First-principles data

- Cl/Si(100)-(2×1) with Cl-Si-Si-Cl dimers, etch step (*Si)2(*SiCl)SiCl + CF3(g) → (*Si)2SiCl(CF3) + *SiCl• (CF3• breaking the Si-Si dimer bond), cell area 1.18 nm²: RPBE//r2SCAN+rVV10 (remark: not checked against measurements) pre-reaction adsorption energy (negative = favorable) 0.09 eV, product energy relative to the separated reactants 0.85 eV
- hydroxylated wurtzite ZnO(0001), with 5.6 bridging OH per nm², reaction O-H* + SiCl4 → O-SiCl3* + HCl (first ligand exchange), 1.08 nm² cell: r2SCAN+rVV10 (remark: not checked against measurements; the polar slab has an unscreened field) adsorption energy prior to reaction (negative values indicate binding) -1.85 eV, energy of reaction ΔE_r at the most favourable site studied (reactants and products both separated) -1.28 eV
- 4H-SiC(0001), with one H on each top Si atom, etch step (*C)3Si• + C2F6(g) → (*C)3SiF + CF3(CF2)(g) (the dangling bond taking F from C2F6), 0.98 nm² cell: HSE06-D3(BJ)//r2SCAN+rVV10 with a ωB97M-V cluster correction (remark: not checked against measurements; on the hexagonally stacked one of this polytype's two terraces) pre-reaction adsorption energy (negative = favorable) -0.17 eV, relative energy of the separated products (separated reactants = 0) -1.39 eV, relative energy of the adsorbed product state (separated reactants = 0) -1.60 eV, desorption energy of the gas-phase product 0.21 eV
- amorphous SiO2 with 4.1 F/nm², ligand transfer F* + SiCl3(CH3) → Cl* + SiFCl2(CH3), which hands Cl to a top Si atom (originally bonded to 3 O and 1 F), 1.45 nm² supercell: RPBE//r2SCAN+rVV10 (remark: not checked against measurements; one patch of a glass that a learned potential made; the surface is metastable, as it has a lower form) pre-reaction adsorption energy, negative for a bound state 0.35 eV, ΔE_r from isolated reactants to desorbed products 0.08 eV, reaction energy with products still adsorbed, relative to the separated reactants 1.64 eV, E_des of the gaseous product -1.57 eV
- α-AlF3(01-12) with one added AlF3 unit, ligand transfer F* + Zn(CH3)2 → CH3* + ZnF(CH3), which hands CH3 to the added Al atom (originally bonded to 5 F), 1.92 nm² cell: r2SCAN+rVV10 (remark: not checked against measurements) pre-reaction adsorption energy, negative for a bound state -1.07 eV, ΔE_r from isolated reactants to desorbed products 0.69 eV, reaction energy with products still adsorbed, relative to the separated reactants -0.88 eV, E_des of the gaseous product 1.56 eV
- hydroxyl-terminated α-Al2O3(0001), 15.3 bridging OH per nm², reaction O-Al(OiPr)2* + H2O → O-Al(OH)(OiPr)* + iPrOH (co-reactant's ligand exchange; following O-H* + Al(OiPr)3 → O-Al(OiPr)2* + iPrOH; the grafted Al is bonded to one O and two OH of the surface), 1.37 nm² supercell: rev-vdW-DF2//r2SCAN+rVV10 (remark: not checked against measurements) adsorption energy prior to reaction, negative for binding -0.65 eV, reaction energy after desorption of the gaseous product, relative to the separated reactants 0.12 eV, energy of reaction from isolated reactants to isolated products, at the best site identified 0.04 eV, energy change from separated reactants to products still adsorbed on the surface -0.33 eV, product desorption energy 0.46 eV
- clean monoclinic ZrO2(001) surface, etch step *Zr + *OH + HBr(g) → *Zr-Br + H2O(g) (HBr turning OH into H2O; once the site has reacted with 1 HBr), cell area 1.07 nm²: rev-vdW-DF2//r2SCAN+rVV10 (remark: not checked against measurements; the surface is metastable, as it has a lower form) pre-reaction adsorption energy (negative = favorable) -0.43 eV
- fully F-terminated diamond(111) (1 ML, one F per top-layer C), etch step (*C)3CF + HF(g) → (*C)2CF2 + *CH (HF breaking the C-C back bond), cell area 0.88 nm²: rev-vdW-DF2//r2SCAN+rVV10 (remark: not checked against measurements) pre-reaction adsorption energy (negative = favorable) -0.08 eV, product energy relative to the separated reactants 8.06 eV
- clean zincblende ZnS(110), etch step *Zn + *SH + HCl(g) → *Zn-Cl + H2S(g) (HCl turning SH into H2S; once the site has reacted with 1 HCl), 1.22 nm² supercell: RPBE//r2SCAN+rVV10 (remark: not checked against measurements) pre-reaction adsorption energy, negative for a bound state -0.15 eV, ΔE_r from isolated reactants to desorbed products 0.23 eV
- amorphous Si3N4 with 4.3 NH2 and 4.3 NH per nm², etch step (*N)2(*NH)SiF + HF(g) → (*N)2SiF2 + *NH2 (HF breaking the Si-N back bond (to *NH)), at the Si that starts bonded to F at 1.61, N at 1.70, N at 1.78 and N at 1.82 Å, whose 1.70 Å bond breaks, 1.16 nm² cell: RPBE//r2SCAN+rVV10 (remark: not checked against measurements; a proton is already shared or passed in the adsorbed state; one patch of a glass that a learned potential made; one site of one small amorphous model; the surface is metastable, as it has a lower form) pre-reaction adsorption energy (negative = favorable) -0.40 eV
- +1.5% biaxially strained clean GaAs(110), reaction AsH3(g) → AsH2* + H* (dissociative adsorption; AsH2 goes to the Ga atom and H to the As atom) at two bonded surface atoms (bare Ga and bare As), 1.39 nm² supercell: r2SCAN+rVV10 (remark: not checked against measurements) adsorption energy prior to reaction, negative for binding -0.66 eV, reaction energy from separated reactants to product -0.77 eV
- bare amorphous HfO2, ligand transfer O* + Htfac → O-H* + tfac* (tfac = trifluoroacetylacetonate), which hands tfac to a top Hf atom (originally bonded to 5 O), 1.19 nm² cell: ωB97M-V//r2SCAN+rVV10 (remark: not checked against measurements; one patch of a glass that a learned potential made) pre-reaction adsorption energy, negative for a bound state -1.85 eV, reaction energy relative to the separated reactants -3.38 eV
- clean anatase TiO2(101) surface, etch step SF4(g) → F (on 1 Ti) + SF3 (on 1 O) (SF4 breaking its S-F bond), cell area 1.16 nm²: r2SCAN+rVV10 (remark: not checked against measurements; the adsorbed state has already changed a bond) pre-reaction adsorption energy (negative = favorable) -1.14 eV
- H-covered AlN(0001)-2×2 with N adatoms, reaction B(C2H5)3(g) + H* → B(C2H5)2* + C2H6(g) (exchange with a surface group; the molecule's C atom bonds to the surface group's H atom, and the rest of the molecule stays on the surface) at a surface N adatom, cell area 1.00 nm²: r2SCAN+rVV10 (remark: not checked against measurements; includes a rearrangement of the surface) adsorption energy prior to reaction (negative values indicate binding) -1.22 eV
- H-terminated Ge(111) (one H per surface Ge atom), etch step (*Ge)3Ge• + BCl3(g) → (*Ge)3GeCl + BCl2(g) (the dangling bond taking Cl from BCl3), cell area 1.25 nm²: HSE06-D3(BJ)//r2SCAN+rVV10 (remark: not checked against measurements; a state is metallic, and so sensitive to the k-mesh; its electronic state is in doubt) pre-reaction adsorption energy (negative = favorable) -0.61 eV
- otherwise clean GaP(001)-2×4 with mixed dimers, reaction H2(g) + Cl* → H* + HCl(g) (exchange with a surface group; the molecule's H atom bonds to the surface group's Cl atom, and the rest of the molecule stays on the surface) at a surface Ga atom, a neighbouring P bears H, 2.36 nm² cell: HSE06-D3(BJ)//r2SCAN+rVV10 (remark: not checked against measurements) adsorption energy prior to reaction (negative values indicate binding) -0.07 eV, ΔE from infinitely separated reactants to infinitely separated products 1.09 eV, relative energy of the adsorbed product state before desorption (separated reactants = 0) 0.76 eV, gaseous product desorption energy 0.33 eV